formula; system; method; remark; reaction energy (each species adsorbed separately) [eV]
WO2* → WO* + O* on Si-terminated tetragonal WSi2(112) with 16.9 preadsorbed Si atoms/nm²; 1.24 nm² surface supercell; r2SCAN+rVV10//rev-vdW-DF2; "this method puts whole depositions too far uphill; the surface itself rearranges; an adsorbed state may be short-lived; the layer rearranges into a lower form than its reference; the layer has a lower arrangement that the search missed"; -1.14
CH3CH2OH* → CH2CH2OH* + H* step on an Ru(0001) slab with 1.9 chd per nm² already adsorbed; 1.59 nm² cell, chd: 1,3-cyclohexadiene; rev-vdW-DF2; not checked against measurements; -0.13